Calculated properties

Task: estimate the r2SCAN+U+rVV10 result for HPO<sub>3</sub> (space group P2<sub>1</sub>, monoclinic).
Answer: computed VBM–CBM gap 6.84 eV

Q: What does RPBE give for a (10-116)-oriented Bi<sub>6</sub>NiY<sub>5</sub>La<sub>2</sub>SrS<sub>2</sub> surface (space group R3m, rhombohedral)?
A: The DFT-RPBE OH adsorption energy is -1.37 eV, the DFT-RPBE CO adsorption energy is -1.58 eV and the RPBE adsorption energy difference (OH minus CO) is 0.20 eV.

Q: What does r2SCAN give for Ca<sub>4</sub>H<sub>8</sub>N<sub>2</sub> (space group Cm, monoclinic)?
A: The ε<sub>elec</sub> from r2SCAN is 3.61.

Task: estimate the HSE06 result for Sc2O2Te (space group P21/m).
Answer: computed min. direct gap 2.51 eV

Task: estimate the evGW0 from r2SCAN result for MoTeF<sub>10</sub> (space group P2<sub>1</sub>, monoclinic).
Answer: minimum direct band gap (evGW0) 6.40 eV

Q: What does r2SCANh give for CoTaSi (space group F-43m, cubic)?
A: The cell volume per atom is 14.4 Å³ per atom.

Task: estimate the r2SCAN result for a (001)-oriented ScSiSe surface (space group P4/nmm, tetragonal) (remark: on (001), next to Sc and Se).
Answer: dissociative adsorption barrier of gas-phase H<sub>2</sub> (r2SCAN) 2.07 eV, r2SCAN transition-state energy for H<sub>2</sub> dissociation 2.07 eV and E<sub>ads</sub>(dissociated H<sub>2</sub>, adjacent fragments, r2SCAN) 1.88 eV

Q: What does LDA give for Sn<sub>7</sub>GaZn<sub>8</sub>Cu<sub>15</sub>PbS<sub>32</sub> (space group P1, triclinic) (compare: mixture)?
A: The LDA equilibrium volume is 19.06 Å³ per atom and the LDA-calculated formation enthalpy ΔH<sub>f</sub> at 0 K is -0.498 eV per atom.